First-principles data

Within PBEsol+DMFT at 600 K, paramagnetic, monoclinic SrCaCuP2O8 in No. 8 (double counting: following, bands: pbesol, kelvin: 600) is found to have a long-time local moment from DMFT of 0.86 Bohr magnetons and a largest equal-time local moment along one axis in DMFT of 0.94 Bohr magnetons.